Calculated properties

## the gas-phase dissociation SeH(NH2) → Se(NH2) + H
ωB97M-V//ωB97X-D3(BJ) results
remark: not checked against measurements
bond dissociation energy (BDE) at 0 K: 2.77 eV

## gas-phase reaction [LaI3]2 → 2 LaI3
ωB97M(2)//PBE0-D3(BJ) results
remark: not checked against measurements
ΔH_diss at 298 K: 209.2 kJ/mol